We ran DFT-r2SCAN on the (110) facet of CeSn3 [Pm-3m] (terminated by half a plane of CeSn, with 2 Sn beneath) and found that its Ce surface-atom displacement along the outward normal, referenced to the slab center is -0.31 angstrom and its Sn surface-atom displacement along the outward normal, referenced to the slab center is -0.20 angstrom.